Crystal, Space group, Case, expt., Functional, Remark, Theoretical E_gap [eV]
In2Zn2O5, -, sheet, -, HSE06@PBE, -, 2.90
PtRb2C2, "P-3m1, No. 164", using the K2PtC2 cell parameters, -, HSEsol, -, 1.87
h-BN, P63/mmc, +3% uniaxial strain along [1-100], "unstrained BN (hexagonal, P63/mmc): band gap = 6.4 eV (approximate)", DFT-LDA, -, 3.20
Ge7Si, "Pmm2, No. 25", under biaxial strain of +3% in the (100) plane, -, MS2, -, 0.00
AgCoP4, "P21/c, No. 14", -, -, HSE03, -, 0.00
HgCd3S2Se2, P3m1, "+2% biaxial strain in the (0001) plane, other dimensions held", -, HSE06 hybrid DFT, -, 0.82
KAlF4, I-4m2, +1.5% shear strain between [100] and [001], -, HSE06+D3(BJ)-ATM, -, 8.61
BiInS3, -, sheet, -, HSE03, -, 0.63
W4SSe7, Pm, -, -, DFT-LDA, "doubtful: the k-points may have missed a band edge, or a crossing of bands", 0.83
Mn2Fe, "P-3m1, No. 164", -, -, rVV10, doubtful, 0.00
SnO2, "C2/c, No. 15", -, "SnO2 (rutile, P42/mnm): band gap = 3.5 eV", HSE06@PBE, -, 2.47
Sr3HfTi2O9, P4/mmm, -0.8% biaxial strain in the (110) plane, -, HSE06 hybrid DFT, -, 3.29
Fe5Rh4Co, P4/m, -, -, SCAN, -, 0.00
Al4P2AsSb, "Pmm2, No. 25", -, -, PBE0@PBE, -, 1.76
AuAgLi3F5, "Imm2, No. 44", -, -, vdW-DF2, -, 0.00
PbTl2Se3, "P-1, No. 2", using the Tl2SnSe3 cell parameters, -, rSCAN, -, 0.00
TaLaMg2O6, "R-3, No. 148", "(0001)-plane biaxial strain: +2%, cell clamped out of plane", -, HSE06@PBE, -, 5.89
Ni3PtGeSi3, "Pm, No. 6", under biaxial strain of +0.8% in the (001) plane, -, rVV10, -, 0.00
Ga3PAs2, "I-4m2, No. 119", using the Al3PAs2 cell parameters, -, PBE0, -, 2.08
NiSi, "Pmmn, No. 59", uniaxially strained by +1% along [010], "unstrained NiSi (Pnma): band gap = 0 eV (metallic, no gap)", DFT (PBEsol), -, 0.00
Ga8Te2Se3S3, "Cm, No. 8", -, -, PBEsol+D3(BJ), -, 0.86
K10N3I, "P-6m2, No. 187", uniaxially strained by +3.6% along [0001], -, MS2, -, 0.00
VZr3C4, "Pm-3m, No. 221", using the Zr3TaC4 cell parameters, -, DFT (PBEsol), -, 0.00
Hg2K2PSb, "P-6m2, No. 187", -, -, r2SCAN meta-GGA, -, 0.00